Simulation summary

Calculations on YAl3C3 (R3m) with r²SCAN yield a G of 138 GPa and a Young's modulus E of 323 GPa. With r2SCAN+rVV10, we obtain for Cs$_{3}$Al$_{12}$O$_{5}$N$_{9}$ (#111) a D$_{calc}$ of 3.01 g/cc, a formation energy with respect to competing phases of 137 meV/atom, an E$_{coh}$ of 5.49 eV per atom and a DOS at E$_{F}$ of 0.12 per eV per atom. Calculations on thulium bismuth sulfide (TmBiS$_{3}$) (#198) with r2SCAN+rVV10 yield a ΔE$_{f}$ of -1.36 eV per atom. With r²SCAN, we obtain for KNaTiGeO5 (P4/nmm) a net magnetic moment μ of 0.00 Bohr magnetons per atom. With r²SCAN, we obtain for wurtz-stannite Cu$_{2}$CdSiSe$_{4}$ a ΔE$_{f}$ of -0.47 eV per atom. With r²SCAN, we obtain for ZnAlON (#29) a G of 82 GPa and a Young's modulus E of 213 GPa. With r²SCAN, we obtain for the (331) surface of niobium iron antimonide (#216) (spin-restricted) (remark: may be polar) a γ$_{surf}$ of 2.23 J/m2. Calculations on ScTiFe4 (F-43m) with r²SCAN yield a mean E$_{vac}$ for a set of vacancies of 3.04 eV. Calculations on SrLuMgGa$_{2}$S$_{6}$F (#149) with HSE06 yield a calculated band gap of 3.53 eV. With r²SCAN, we obtain for zinc beryllium sulfide (ZnBe$_{4}$S$_{5}$) (#4) a D$_{calc}$ of 2.82 g/cc, a formation energy with respect to competing phases of 16 meV/atom and an E$_{coh}$ of 4.29 eV per atom. With r²SCAN, we obtain for the (0001) surface of potassium barium oxide (K$_{2}$BaO$_{2}$) (#164) a semilocal ionization energy of 1.39 eV and an E$_{vac}$ − E$_{CBM}$ (semilocal DFT) of -1.37 eV. With r²SCAN, we obtain for Zr2Ag2Al (P4mm) a V/N of 19.2 Å³/atom. With r²SCAN, we obtain for the (0001) surface of TaNb$_{2}$Ge$_{2}$C$_{2}$ (#194) a work function Φ of 5.57 eV. With r²SCAN, we obtain for Zr$_{2}$N$_{2}$Te (#194) a V/N of 16.8 Å³/atom. Calculations on Al$_{7}$TiV$_{7}$BO$_{28}$ (#1) with HSE06 yield a ΔE$_{f}$ of -2.77 eV per atom. Calculations on lithium scandium telluride (LiScTe$_{2}$) (#156) with r²SCAN yield a ΔE$_{f}$ of -1.36 eV per atom.